hybrid DFT (HSE06) run on MgHg3S4 in R3m, biaxially strained by +1.6% in the (0001) plane finished: volume = 25.7 Å³ per atom
MACE-MPA-0 (machine-learned potential) run on V4Cu5O12 in C2/c finished: lowest optical phonon at the zone centre (negative if imaginary) = 67.21 cm⁻¹
hybrid DFT (HSE06) run on USi3 in Pm-3m, +0.5% biaxial strain in the (001) plane (remark: without LO-TO splitting) finished: highest zone-center phonon frequency = 319 cm⁻¹
DFT (PBEsol) run on InSiTe3, free-standing 2D crystal, biaxial strain ε∥ = -1.5% finished: electron affinity = 4.28 eV
GFN1-xTB (tight binding) run on W4S7Te in P3m1 finished: calculated band gap = 0.79 eV
DFT (r2SCAN) run on NiCdF6 in R-3, +2% strain along [0001], no Poisson relaxation (remark: doubtful) finished: hole mass (harmonic mean over directions) = 4.237 m_e
AM05 run on yuanjiangite (AuSn), [0001] axis strained uniaxially by -1.5% finished: density of states within about 0.2 eV of the Fermi level = 0.327 states/eV per atom, mean Fermi velocity = 11.76 10⁵ m/s
DFT (LDA) run on In2Ga2SbTe3 in Imm2 finished: density of states within about 0.2 eV of the Fermi level = 0.341 states/eV per atom